Computed values

BaSr8As6 [R-3, #148], neutral barium-on-strontium antisite (12-fold site), 30-atom supercell, referenced to the pure elements | r²SCAN (remark: doubtful: it includes the strain energy of another functional's geometry) | formation energy: 0.04 eV
PtNi3Al4 [I4/mmm, #139] | r²SCAN+SOC | density of states within about 0.4 eV of the Fermi level: 0.416 states/eV per atom
MgTi2Pt2 [P4/mbm, #127], (100)-oriented surface, thickness t = 3.8 Å | r²SCAN+SOC | density of states within about 0.2 eV of the Fermi level: 1.131 states/eV per atom
ZnIn2VO6 [P1], F substituting for O (site 3 of 6), 1 in 18 | HSE06 | substitution energy: -1.18 eV
Ag4Cu [C2/c, #15], (001)-oriented surface, thickness t = 6.9 Å | r²SCAN+rVV10 | work function: 4.58 eV
Ga3PSb2 [Pmm2, #25], arsenic substituting for antimony (site 3 of 3), 1-in-8 replacement | HSE06 | calculated widest gap near the Fermi level: 0.636 eV | calculated gap between filled and empty levels: 0.636 eV
BaIr [P63/mmc], neutral Ir vacancy (site 1 of 2), 32-atom cell, Ir-rich | MS0 (remark: doubtful: it includes the strain energy of another functional's geometry) | formation energy: 1.50 eV
PbCO2Cl [C2/m, #12], (110)-oriented surface, thickness t = 4.1 Å | PBEsol | surface energy: 0.14 J/m2
Co3Si [Pm-3m, #221], neutral cobalt vacancy, supercell size: 32 atoms | TM | density of states within about 0.4 eV of the Fermi level: 1.267 states/eV per atom | spin polarisation near the Fermi level: -63.55 % | net spin moment of the cell: 24.38 μB | largest spin moment on one atom: 1.327 μB
K2SrSnBr6 [R3] | r²SCAN | lattice constant a: 8.034 Å | lattice constant c: 20.37 Å
PdCuSn [I4/mmm, #139], (001)-oriented surface, thickness t = 6.8 Å | optB86b-vdW (remark: doubtful: it includes the strain energy of another functional's geometry) | surface energy: 0.95 J/m2
La2SnI2 [P-3m1, #164], 2D slab, N = 3 layers | r²SCAN+D3(BJ) | electron affinity: 4.20 eV